DFT results

a-InGaZnO₄ obtained at a quenching rate of 3 K ps⁻¹, O atom (bonded to 1 In, 1 Ga and 2 Zn; 2.55 Å from the defect) at interstitial H (charge -1; as H on metal; nearest metals Zn at 1.8 Å, Zn at 2.0 Å, Ga at 2.0 Å, Ga at 2.8 Å and Zn at 3.1 Å); LAK on r2SCAN geometries (remark: such values missed their lab check; a learned potential made the glass; usually not the lowest form at this charge); C_Q (e²qQ/h) of ¹⁷O 1.80 MHz